Simulation summary

r²SCAN on HSE06 geometries gives the (Cu$_{\mathrm{Zn}}$–In$_{\mathrm{Zn}}$) defect complex in zincite (ZnO) (charge +1, spin 1/2, about C1 symmetry, nucleus: Cu with 4 O at 1.91 to 2.14 Å, part of the defect and with the most spin) (remark: transition-metal guests' couplings missed their lab check; the orbital term is left out, and may be large) a dipolar ⁶³Cu hyperfine coupling A$_{dip}$ (A∥ = A$_{iso}$ + 2A_dip) of -240 MHz.